At the OFR2 level, Mn8B3C [P422, tetragonal] shows a ΔE_f of -0.27 eV per atom.